Simulation summary

[HSE06 on r2SCAN+rVV10 geometries] bilayer of BiTeCl (Te-Bi-Cl from the bottom) on BiTeCl (Cl-Bi-Te from the bottom) in AcB CaB stacking, site order: bottom to top, uppercase = anion (remark: not checked against measurements): mean electrostatic potential at the upper layer's atoms minus the lower's = -35.2 mV
[rev-vdW-DF2 with spin-orbit coupling] parallel bilayer of GaSe-type AlTe in AbbA BccB stacking, site order: bottom to top, uppercase = anion (remark: not checked against measurements): mean electrostatic potential at the upper layer's atoms minus the lower's = -28.7 mV